DFT results

compound; symmetry; system; theory; e²qQ/h for ²⁵Mg [MHz]; η_EFG; spin density integrated over the atom's Voronoi cell [electrons]; s contribution to the site's PAW-sphere spin magnetisation [electrons]; atomic p spin population ρp (PAW sphere) [electrons]; atomic d spin population ρd (PAW sphere) [electrons]
MgO; Fm-3m; vacancy–nitrogen complex (V_O–N_O), charge +2, spin 1/2, about C2 symmetry, nucleus: Mg with 5 O at 2.03 to 2.11 Å and 1 N at 2.19 Å, 2.19 Å from the atom with the most spin, mean of 2 alike; HSE06; 2.95; 0.21; 0.037; 0.002; 0.007; 0.005